Experimentally, CdS (wurtzite, zincblende) has a hole mass of 0.8 m_e (300 K). When CdS (cadmium sulfide) [P63mc] is calculated with r²SCAN, the directional harmonic mean hole mass ⟨1/mh*⟩⁻¹ is 0.351 m₀.

We ran GGA-PBEsol on Cs2KInI6 [Fm-3m] (-2.4% biaxial strain in the (001) plane) (remark: doubtful) and found that its directional harmonic mean hole mass ⟨1/mh*⟩⁻¹ is 0.993 m₀.

Measurements on unstrained TlBr (cubic, Pm-3m) find a hole mass of 0.7 m_e (polaron). We ran GGA-PBEsol on TlBr [F-43m] (on the lattice of TlCl) and found that its directional harmonic mean hole mass ⟨1/mh*⟩⁻¹ is 1.096 m₀.

We ran GFN1-xTB (tight binding) on W2Mo2SSe7 [P3m1] and found that its directional harmonic mean hole mass ⟨1/mh*⟩⁻¹ is 1.161 m₀.

When ordered Si0.5Ge2.5N4 [Pm] ((001) plane strained biaxially by +1.5%, remaining dimensions unchanged) is calculated with vdW-DF2 (remark: doubtful), the directional harmonic mean hole mass ⟨1/mh*⟩⁻¹ is 1.951 m₀.

When Al1 Ga1 O6 Sc2 [R3] (under biaxial strain of +3.6% in the (0001) plane) is calculated with GGA-PBEsol, the directional harmonic mean hole mass ⟨1/mh*⟩⁻¹ is 0.910 m₀.

When ilmenite CdSnO3 [R-3] (-1% biaxial strain in the (0001) plane) is calculated with PBEsol+D3, the directional harmonic mean hole mass ⟨1/mh*⟩⁻¹ is 2.094 m₀, the energy difference ΔE with respect to the unstrained lattice is 2.390 meV atom⁻¹ and the average of the two in-plane principal stresses (tension taken as positive) is -2.941 GPa.

When n = 2 Ruddlesden–Popper Sr3Ti2O7 is calculated with r²SCAN+SOC, the directional harmonic mean hole mass ⟨1/mh*⟩⁻¹ is 1.422 m₀.

When ZrSiO4 (zirconium silicate) [C2] is calculated with PBE+U (remark: doubtful), the directional harmonic mean hole mass ⟨1/mh*⟩⁻¹ is 2.224 m₀.

When AuBr [P42/ncm] (-0.75% uniaxial strain along [100]) is calculated with revPBE+D3(BJ), the directional harmonic mean hole mass ⟨1/mh*⟩⁻¹ is 0.732 m₀.

We ran rVV10 on ordered Ga0.75Al0.25N [R-3m] (remark: doubtful) and found that its directional harmonic mean hole mass ⟨1/mh*⟩⁻¹ is 0.737 m₀.

We ran GGA-PBEsol on Al4 As5 Ga3 P2 [Cm] (under biaxial strain of -1% in the (010) plane) and found that its directional harmonic mean hole mass ⟨1/mh*⟩⁻¹ is 0.222 m₀, its energy difference ΔE with respect to the unstrained lattice is 2.282 meV atom⁻¹ and its average of the two in-plane principal stresses (tension taken as positive) is -1.601 GPa.

We ran GGA-PBE on Al2 O6 Sc1 Y1 [P-3m1] (under biaxial strain of -0.5% in the (10-10) plane) and found that its directional harmonic mean hole mass ⟨1/mh*⟩⁻¹ is 1.191 m₀, its energy difference ΔE with respect to the unstrained lattice is 0.576 meV atom⁻¹ and its average of the two in-plane principal stresses (tension taken as positive) is -1.477 GPa.

When ScAl3N4 [P3m1] (at 4 GPa) is calculated with DFT-LDA, the directional harmonic mean hole mass ⟨1/mh*⟩⁻¹ is 1.294 m₀.

We ran GGA-PBEsol on SrHfS3 (strontium hafnium sulfide) [P3m1] and found that its directional harmonic mean hole mass ⟨1/mh*⟩⁻¹ is 0.635 m₀, its G_VRH is 23.99 GPa, its polycrystalline Young's modulus (Hill) is 64.61 GPa, its elastic stiffness constant C11 is 114.2 GPa and its elastic stiffness constant C12 is 78.74 GPa.

When O5 Ta1 V1 [P21/m] (-3% uniaxial deformation along [100], cell otherwise fixed) is calculated with r²SCAN, the directional harmonic mean hole mass ⟨1/mh*⟩⁻¹ is 2.226 m₀, the energy difference ΔE with respect to the unstrained lattice is 12.50 meV atom⁻¹ and the uniaxial stress (+ tensile, − compressive) is -12.14 GPa.